Calculated properties

According to DFT (PBEsol), Ba2TiSnO6 (space group Fm-3m) (remark: doubtful) has a directionally averaged hole effective mass (harmonic mean) of 1.098 m0.
At the DFT (PBE) level, TiCoCu2 (space group Pmmm) (uniaxial strain ∥ [100]: +0.75%) shows a cell volume per atom of 12.5 A^3/atom.
At the DFT (PBE) level, Mg2Pb3Se5 (space group I4/mmm) shows a cell volume per atom of 26.9 A^3/atom.
According to PBE+D4, In6GaAlN8 (space group P3m1) (-4.5% uniaxial strain along [0001], other dimensions held) has a calculated Eg^dir of 0.610 eV.